Computed values

crystal; space group; case; method; remark; work function φ [eV]
RhPt3In; Cmcm; (001) surface, 5.9 Å film; HSE12; -; 5.1
(001) Co2PdNi6 surface; C2/m, No. 12; slab thickness = 21.3 Å; DFT (LDA); -; 4.3
TiGe; -; (001)-oriented film, t ≈ 9 Å, outermost Ti atoms replaced with Si; DFT-HSE06; -; 4.7
tungsten digermanide; -; (101)-oriented film, film thickness ~12 Å; MVS; -; 5.1
CN; -; (010)-oriented film, t ≈ 11 Å, outermost C atoms replaced with Ge; DFT-PBEsol; -; 4.9
(10-10) SrLa2Cu6 surface; P6/mmm, No. 191; slab thickness = 12.8 Å; DFT-PBEsol; -; 3.3
NiB; Cmcm; (001) surface, 10.4 Å film; r2SCAN+rVV10; -; 5.3
Nb4W3; R-3m; (0001) surface, 13.0 Å film; WC; -; 3.8
(11-20) Sc4Au2CuGa surface; R-3m, No. 166; slab thickness = 7.0 Å; HSE12s; -; 3.8
ScMnSi; -; (100)-oriented film, ~8 Å thick, indexed on the ordered crystal's axes, outermost Mn replaced by Fe; DFT-HSE06; doubtful; 3.6
HfTeSe4; -; Y substituting for Hf in a sheet, 16.7% Y; DFT-r2SCAN; doubtful; 6.1
NbSn2S4Se2; C2/m, No. 12; 2D sheet, 2L; HSE06+D3(BJ); doubtful; 5.6
(100) Hf3C2O surface; C2/m, No. 12; slab thickness = 4.9 Å; DFT-r2SCAN; -; 2.9
TbPd2Sn; Fm-3m; (110) surface, 4.7 Å film; DFT-PBEsol; -; 3.1
(100) CaCoPdGe2 surface; I-4m2, No. 119; slab thickness = 6.1 Å; TASK; doubtful; 3.5
(001) Rh5CuAl6 surface; Immm, No. 71; slab thickness = 19.1 Å; DFT-r2SCAN; -; 4.8
(100) Y2PdGe2 surface; P4/mbm, No. 127; slab thickness = 13.5 Å; MS-B86bl; -; 3.1
(100) Sc3SnO surface; P4/mbm, No. 127; slab thickness = 12.3 Å; r2SCAN+rVV10; -; 2.8
Ti6ZnAs2; P-62m; (10-10) surface, 5.9 Å film; DFT-HSE06; -; 3.9
(11-20) ordered Hf0.25Zr0.5Ti0.25N surface; P3m1, No. 156; slab thickness = 4.6 Å; r2SCAN+SOC; -; 3.7
(110) Heusler HfPd2Sn surface; -; slab thickness = 6.9 Å; DFT-PBEsol; -; 4.3
HfPdZn2; F-43m; (110) surface, 6.7 Å film; DFT-r2SCAN; -; 4.2
(100) AlSnS2 surface; I4/mcm, No. 140; slab thickness = 15.6 Å; DFT-HSE06; doubtful; 4.4
(100) Y4Ru3Ni surface; I4/mmm, No. 139; slab thickness = 4.7 Å; HISS; -; 2.7